Simulation summary

rhombohedral Y2CuTe (yttrium copper telluride) (R3m) was studied in DFT (r2SCAN), where its phonon contribution to the basal-plane electrical resistivity at 300 K equals 108.4 μΩ-cm, its e-ph resistivity at 300 K (I ∥ c) equals 91.46 μΩ-cm, its electron-phonon coupling constant λ equals 0.673 and its electron mean free path λ (300 K) equals 2.271 nm.
Within MACE-MPA-0 (machine-learned potential), D03 trimanganese silicide is found to have a softest optical mode frequency at q = 0 (negative if unstable) of 116.2 1/cm.